DFT results

Compound; Space group; Method; Remark; Energy relative to the Imm2 structure [meV/atom]
NbMo; No. 65; TPSS; doubtful: it includes the strain energy of another functional's geometry; 16.76
SnS; No. 186; mBEEF; -; 110.3